Within r²SCAN ΔSCF on r²SCAN+rVV10 geometries, a C atom (in C3H7ClSi; bonded to 2 H, C and Si) of reacted Si(nPr)Cl3 (split into C3H7ClSi (on O and Ru) and 2 × Cl (on Ru)) on Ru(0001) surface with a 1/4 ML p(2×2) oxygen adlayer in hcp hollow sites (surface concentration Γ = 0.99 nm⁻²) (remark: not checked against measurements; other products may be lower) is found to have a core-level C 1s binding-energy shift (relative to C bonded to 2 H, C and Si in gaseous Si(nPr)Cl3, after adding the adsorbate-free surface's work function) of -1.76 eV, an initial-state part of the C 1s shift (relative to C bonded to 2 H, C and Si in gaseous Si(nPr)Cl3, after adding the adsorbate-free surface's work function) of 0.09 eV and a final-state (screening) part of the C 1s shift (relative to C bonded to 2 H, C and Si in gaseous Si(nPr)Cl3, after adding the adsorbate-free surface's work function) of -1.85 eV.